DFT results

| Crystal | Symmetry | System | Method | Average distance from Gd to its 16 nearest neighbors [angstrom] |
|---|---|---|---|---|
| Gd1 Pd2 Ru2 Y1 | Pmma | m/n superlattice, m = 2, n = 2 | PBEsol | 3.159 |